{"compound": "a-InGaZnO4 obtained at a quenching rate of 3 K ps⁻¹", "system": "O atom (bonded to 1 In, 1 Ga and 1 Zn at 1.88 to 2.20 Å), melt-quench model no. 2, without defects", "method": "r2SCAN with semicore states", "remark": "such values missed their lab check; a learned potential made the glass", "oxygen-17 quadrupolar coupling C_Q [MHz]": 4.07}
{"compound": "amorphous indium gallium oxide with an atomic In:Ga ratio of 3:1", "system": "O atom (bonded to 2 In and 1 Ga; 2.69 Å from the defect) at an O vacancy holding one H (charge +1; as H on metal; the missing O was bonded to 3 In and 1 Ga; nearest metals In at 2.1 Å, In at 2.4 Å, In at 2.5 Å, Ga at 3.2 Å and Ga at 3.4 Å)", "method": "r2SCAN", "remark": "such values missed their lab check; a learned potential made the glass; includes a lasting rearrangement of the glass", "oxygen-17 quadrupolar coupling C_Q [MHz]": 5.71, "η (EFG)": 0.80}
{"compound": "amorphous InGaZnO_x (In/Ga/Zn molar ratio 10/1/1)", "system": "O atom (bonded to 3 In; 2.78 Å from the defect) at an O vacancy holding one H (charge +1; as H on metal; the missing O was bonded to 3 In; nearest metals In at 2.1 Å, In at 2.2 Å, In at 2.3 Å, In at 3.5 Å and In at 3.8 Å)", "method": "r2SCAN", "remark": "such values missed their lab check; a learned potential made the glass", "oxygen-17 quadrupolar coupling C_Q [MHz]": 5.25, "η (EFG)": 0.22}
{"compound": "amorphous InGaZnO_x (In/Ga/Zn molar ratio 4/1/1)", "system": "O atom (bonded to 4 In at 2.13 to 2.27 Å), melt-quench model no. 1, without defects", "method": "r2SCAN", "remark": "such values missed their lab check; a learned potential made the glass", "oxygen-17 quadrupolar coupling C_Q [MHz]": -2.09, "η (EFG)": 0.09}